First-principles data

With DD-PBE0 on HSE06 geometries, we obtain for Rh_In in bixbyite diindium trioxide (charge +2, spin 1, on the In site with 6 O at a mean 2.18 Å, about Ci symmetry, nucleus: In with 6 O at 2.12 to 2.28 Å, 3.35 Å from the atom with the most spin, mean of 2 alike) (remark: the isotropic part lacks core polarization) an isotropic hyperfine coupling constant a_iso for ¹¹⁵In of -4.89 MHz and an anisotropic ¹¹⁵In hyperfine interaction constant b (A∥ = a + 2b) of 0.34 MHz.